Calculated properties

Compound & Space group & Theory & Result \\
\hline
TaCaBa2O6 & C2/m & r²SCAN & mean distance from Ba to its 12 nearest neighbours 3.020 Å \\
ordered Ba0.25Sr0.75PdTe & C2 & HSE & mean distance from Ba to its 12 nearest neighbours 3.507 Å; mean distance from Sr to its 12 nearest neighbours 3.492 Å \\